Task: estimate the DD-PBE0 on HSE06 geometries result for the lithium-lithium pair (Li_Mg–Li_Mg) in periclase (MgO) (charge 0, spin 1, about D2h symmetry, nucleus: Mg with 6 O at 2.07 to 2.12 Å, 2.12 Å from the atom with the most spin, mean of 4 alike) (remark: HSE06, which gave the structure, may spread the hole too far).
Answer: ²⁵Mg quadrupolar coupling constant C_Q 3.34 MHz and spin-up minus spin-down electron count in the atom's Voronoi cell -0.006 electrons

Q: What does r2SCAN on HSE06 geometries give for the magnesium-chlorine pair (Mg_Zr–Cl_O) in baddeleyite (ZrO2) (charge 0, spin 1/2, on the O site with 3 Zr at a mean 2.09 Å, about C1 symmetry, nucleus: Mg with 5 O at 1.95 to 2.45 Å and 1 Cl at 2.34 Å, part of the defect, 2.33 Å from the atom with the most spin) (remark: this charge is never the stable one)?
A: The ²⁵Mg quadrupolar coupling constant C_Q is -7.69 MHz and the spin-up minus spin-down electron count in the atom's Voronoi cell is -0.001 electrons.

Q: What does r2SCAN on HSE06 geometries give for Mg on Ga's site next to Si on Ga's site in β-Ga2O3 (space group C2/m) (charge +1, spin 1/2, on the Ga site with 4 O at a mean 1.84 Å and the Ga site with 6 O at a mean 2.00 Å, about C1 symmetry, nucleus: Mg with 6 O at 2.00 to 2.14 Å, part of the defect, 2.14 Å from the atom with the most spin) (remark: the sign means little, as η is near 1)?
A: The ²⁵Mg quadrupolar coupling constant C_Q is 4.08 MHz.

Task: estimate the PBEsol on HSE06 geometries result for the magnesium-magnesium pair (Mg_Ti–Mg_Ti) in rutile TiO2 (charge -1, spin 1/2, about C1 symmetry, nucleus: Mg with 6 O at 1.90 to 2.07 Å, part of the defect, 2.07 Å from the atom with the most spin) (remark: this charge is never the stable one; the sign means little, as η is near 1).
Answer: ²⁵Mg quadrupolar coupling constant C_Q 3.72 MHz